Calculations on the As-O pair (As_{Ge}–O_{i}) in diamond-cubic germanium [Fd-3m, #227] (at the measured lattice, charge +1, atom: Ge with 1 O at 1.78 Å, 2 Ge at 2.43 to 2.44 Å and 1 As at 2.46 Å, 1.8 Å from the defect) with DFT (r2SCAN) yield a QTAIM atomic charge of Ge in the ground state of 0.70 e and a Δq_Bader(Ge) relative to the pristine bulk of 0.70 e.